Calculated properties

formula  symmetry  method  bulk elastic modulus [GPa]
Ba3O8Sr  #13  r²SCAN+rVV10  83
AlMg12MoTe16Zn2  #121  r²SCAN+rVV10  40
GeHg2P4Si  #82  r2SCAN  80
Ba2GeO4  #12  r2SCAN  77